First-principles data

reaction Al(acac)(CH3)2* → Al(CH3)2* + acac* on Rh(111), acac: acetylacetonate / optB88-vdW//rev-vdW-DF2 (remark: this method puts whole depositions too far uphill; a bond is so stretched that an adsorbate may be little more than its pieces) / energy change of the surface reaction, each species adsorbed on its own: 0.86 eV
dissociation of adsorbed Ru(CH3CH) into Ru* and CH3CH* on Ru(10-11) / rev-vdW-DF2 (remark: this method puts whole depositions too far uphill) / energy change of the surface reaction, each species adsorbed on its own: -0.27 eV
reaction Ru(CH3C(O)CC(CH3)O)(acac)* → Ru(acac)* + CH3C(O)CC(CH3)O* on Al-terminated RuAl(100), acac: acetylacetonate / rev-vdW-DF2 (remark: this method puts whole depositions too far uphill) / energy change of the surface reaction, each species adsorbed on its own: 0.51 eV
the reaction SiCH3* → CH3* + Si* on Si-terminated IrSi(011) (axes b < a < c) / optB88-vdW//rev-vdW-DF2 (remark: not checked against measurements) / energy change of the surface reaction, each species adsorbed on its own: -0.09 eV
W(110) (clean surface), reaction HfCp(NMe2)3 → C11H22HfN3* + H* (by C-H scission; HfCp(NMe2)3 = (cyclopentadienyl)tris(dimethylamido)hafnium) at a full inhibitor layer of ethanol (bound by EtOH → C2H5O* + ½ H2; 6.7 per nm²), A = 1.48 nm² per cell / r2SCAN+rVV10 (remark: not checked against measurements; a product has no bond to the surface, and might desorb) / reaction energy from the separated reactants to the adsorbed products: 0.27 eV
SiHCH3(ads) → CH3(ads) + SiH(ads) on mixed-terminated (Ni/Si) NiSi(111) / r2SCAN+rVV10//rev-vdW-DF2 (remark: not checked against measurements) / energy change of the surface reaction, each species adsorbed on its own: -1.14 eV
Cu(110) (clean surface), reaction aniline → C6H6N* + H* (by C-H scission), A = 1.08 nm² per cell / RPBE//r2SCAN+rVV10 (remark: not checked against measurements) / reaction energy from the separated reactants to the adsorbed products: 0.89 eV
step *Mo(acac)3 + *O → *Mo(CH3C(O)CC(CH3)O)(acac)2 + *OH on the (110) facet of molybdenum, acac: acetylacetonate / rev-vdW-DF2 (remark: this method puts whole depositions too far uphill) / energy change of the surface reaction, each species adsorbed on its own: 0.80 eV
organosilicate glass (SiCOH) with two methyl groups to three Si (modelled as Si27C18O45H54), reaction Si-CH3 + HCl → Si-Cl + CH4 of one molecule with one Si-CH3 bond, at one 1.83 Å bond picked for a low transition state, with the attacked Si bonded to 3 O and 1 C, and the leaving C to 3 H and 1 Si at angles of 111°, 111° and 111° to the bond / r2SCAN+rVV10 (remark: this method missed its lab check on reaction energies; the glass is a bond-switching model) / reaction energy ΔE (from the isolated molecule and bare glass, byproduct released as gas, negative if favorable): -0.97 eV
B-doped silica glass with B/Si = 4/15 (simulated as Si30B8O72), reaction Si-O + HF → Si-F + H-O of one molecule with one Si-O bond, for cleavage of one 1.63 Å bond chosen for its low final-state energy, with attack on Si bound to 4 O and the leaving-group O joining 1 B and 1 Si at 137° / rev-vdW-DF2 on r2SCAN+rVV10 geometries (remark: the same calculation in r2SCAN+rVV10 missed its lab check on reaction energies; the glass is a bond-switching model) / overall reaction energy from the free gas molecule and guest-free glass to the product (negative if downhill): -0.80 eV
bare Co(0001), reaction MoCl3* → MoCl2* + Cl* (further dissociation; following MoCl5 → MoCl4* + Cl* and then MoCl4* → MoCl3* + Cl*; the grafted Mo is bonded to five Co of the surface), 0.84 nm² cell / RPBE//r2SCAN+rVV10 (remark: not checked against measurements; the initial surface has a lower form; the reference surface isn't in its lowest form) / net energy change on reaction, ΔE: -0.02 eV / ΔE to the best-site product found: -0.20 eV
surface reaction RhCl(CO)2(a) → RhCl(CO)(a) + CO(a) on Si-terminated MnP-structured RhSi(011) (axes b < a < c) / rev-vdW-DF2 (remark: this method puts whole depositions too far uphill) / energy change of the surface reaction, each species adsorbed on its own: 0.12 eV
pristine wurtzite ZnO(10-10), etch step HCl(g) → Cl (on 1 Zn) + H (on 1 O) (HCl splitting its H-Cl bond, starting over Zn and O), simulation cell of 1.34 nm² / RPBE//r2SCAN+rVV10 (remark: not checked against measurements) / product energy relative to the separated reactants: -1.57 eV / energy of the same dissociation (from the separated reactants to its lowest product found, which may be bonded otherwise than in the equation): -1.62 eV
Rh(CH2CHCH2)(CH2CHCH)(ads) → Rh(CH2CHCH2)(ads) + CH2CHCH(ads) on mixed-terminated (Al/Rh) RhAl(110) / optB88-vdW//rev-vdW-DF2 (remark: this method puts whole depositions too far uphill) / energy change of the surface reaction, each species adsorbed on its own: 1.07 eV
the reaction SiClI* → SiCl* + I* on Si-terminated tetragonal MoSi2(112) / rev-vdW-DF2 (remark: not checked against measurements; the surface itself rearranges) / energy change of the surface reaction, each species adsorbed on its own: -0.27 eV
a-SiO2 (4.1 OH/nm²), reaction [C2H3O2]* + HfCp2Me2 → Me* + [C2H3O2]Hf(C5H5)2Me (HfCp2Me2 = bis(cyclopentadienyl)dimethylhafnium) at a full inhibitor layer of acetic acid (bound by AcOH + OH* → C2H3O2* + H2O; 3.4 per nm²), less one molecule per cell,, A = 1.45 nm² per cell / r2SCAN+rVV10 (remark: not checked against measurements; one patch of a glass that a learned potential made; the slab has a lower form) / reaction energy from the separated reactants to the adsorbed products: -1.88 eV / ΔE_rxn (separated reactants → separated products): -0.86 eV